Calculated properties

When monoclinic Mg₂Hf₂Pt₄SbAs₃ (C2, no. 5) (-0.8% isotropic strain within the (001) plane) is calculated with r2SCAN meta-GGA, the longest distance from Mg to its first shell of neighbours is 3.102 Å and the strain normal to the (001) plane is 0.774 %. We ran r2SCAN meta-GGA on orthorhombic Mg₅Zn (Amm2, no. 38) (+1% isotropic strain within the (100) plane) and found that its longest distance from Mg to its first shell of neighbours is 3.319 Å and its strain normal to the (100) plane is -0.363 %. We ran HSE06 hybrid DFT on orthorhombic Mg₂TiO₄ (Imma, no. 74) (P = 16 GPa) and found that its longest distance from Mg to its first shell of neighbours is 2.056 Å and its change in volume is -8.327 %. We ran r2SCAN meta-GGA on Mg4TeSeS10 (P-1) (at 2 GPa) and found that its longest distance from Mg to its first shell of neighbours is 3.087 Å and its change in volume is -3.908 %.